lanthanum hafnium nitride (La2HfN3) [P4/nmm, tetragonal]
functional: r2SCAN
ΔEf: -1.64 eV per atom

YSc3Hf5Ge8Se24 [Cm]
functional: r²SCAN+D4
V/N: 25.2 A^3/atom